DFT results

wurtzite AlN [P63mc], Cd on Al's site, charge 0, spin 1/2, about C3v symmetry / PBEsol on HSE06 geometries / combined contribution of all aluminum atoms to the net spin magnetisation 0.02 electrons / combined contribution of all cadmium atoms to the net spin magnetisation 0.06 electrons / combined contribution of all nitrogen atoms to the net spin magnetisation 0.92 electrons
α-Al2O3 [R-3c], C on O's site next to C on O's site, charge 0, spin 1, about C1 symmetry / r2SCAN on HSE06 geometries / combined contribution of all aluminum atoms to the net spin magnetisation 0.44 electrons / combined contribution of all carbon atoms to the net spin magnetisation 1.29 electrons / combined contribution of all oxygen atoms to the net spin magnetisation 0.27 electrons